Calculated properties

DFT (PBE) gives the monoclinic Sc5InN6(100) surface (C2/m, no. 12) (20.5 Å slab) a conduction band minimum below the vacuum level of 3.6 eV.